Simulation summary

## TiSi2-type TiGe2(131)
DFT-r2SCAN results
r2SCAN-calculated fluorine adsorption energy ΔE_F: -1.99 eV

## Ni2CoO6(103) in #58, slab: large
DFT-r2SCAN results
r2SCAN-calculated fluorine adsorption energy ΔE_F: 1.12 eV

## Co7Ge2(001) in #63, slab: large
DFT-r2SCAN results
r2SCAN-calculated fluorine adsorption energy ΔE_F: 0.03 eV

## Pt2CuAl in P4/mmm, (102) surface
DFT-r2SCAN results
r2SCAN-calculated fluorine adsorption energy ΔE_F: -0.90 eV

## Zr12Au4C9Bi6 in P1, (001) surface
DFT-r2SCAN results
r2SCAN-calculated fluorine adsorption energy ΔE_F: 0.08 eV

## Ir2Nb9N8 in R3m, (0001) surface, slab: large
DFT-r2SCAN results
r2SCAN-calculated fluorine adsorption energy ΔE_F: 0.13 eV

## Mn5Al8 in I4/m, (231) surface, slab: large
DFT-r2SCAN results
r2SCAN-calculated fluorine adsorption energy ΔE_F: -1.26 eV

## Pd3Cu4 in #166, slab: large
DFT-r2SCAN results
r2SCAN-calculated fluorine adsorption energy ΔE_F: -0.15 eV

## Ni2Pt3(105) in #139
DFT-r2SCAN results
r2SCAN-calculated fluorine adsorption energy ΔE_F: -0.28 eV

## Co3Ge2(0001) in #166, slab: large
DFT-r2SCAN results
r2SCAN-calculated fluorine adsorption energy ΔE_F: -0.78 eV

## cubic antiperovskite Ni3CuN(100), slab: large
DFT-r2SCAN results
r2SCAN-calculated fluorine adsorption energy ΔE_F: -0.85 eV

## Ti2V3CrB2C4(001) in #38
DFT-r2SCAN results
r2SCAN-calculated fluorine adsorption energy ΔE_F: -0.70 eV

## Ti3Pt2B4(0001) in #164, slab: large
DFT-r2SCAN results
r2SCAN-calculated fluorine adsorption energy ΔE_F: 0.39 eV

## Pd2PtCu4(10-17) in #166, slab: large
DFT-r2SCAN results
r2SCAN-calculated fluorine adsorption energy ΔE_F: -0.18 eV

## ScHfGe4 in C2/m, (100) surface, slab: large
DFT-r2SCAN results
r2SCAN-calculated fluorine adsorption energy ΔE_F: -2.03 eV

## CuTiRuO6 in Pna21, (010) surface
DFT-r2SCAN results
r2SCAN-calculated fluorine adsorption energy ΔE_F: 0.62 eV